Simulation summary

compound  space group  system  functional  remark  result
orthorhombic Mo₂Fe(001) surface  Fmmm  6.4-Å-thick slab  PW91  doubtful: it includes the strain energy of another functional's geometry  surface energy 3.0 J/m2
cubic PtAg₃  Pm3̄m  -  DFT (PBEsol)  -  formation energy 0.0 eV/atom